Computed values

| compound | functional | remark | ΦBn [eV] | ΦBp [eV] |
|---|---|---|---|---|
| P6/mmm YSi2(10-11) on Pnma LaFeO3(100) | r²SCAN+rVV10 with HSE06 band edges | this method failed a lab check: a barrier's change between two metals on one substrate | 1.06 | 2.60 |
| cadmium selenide (0001)–Rh₂Si interface | r²SCAN with HSE06 band edges | this method failed a lab check: a barrier's change between two contacts on one III–V crystal; this method failed a lab check: a barrier's change between two nitrides or other such compounds on Si or Ge | -0.20 | 1.62 |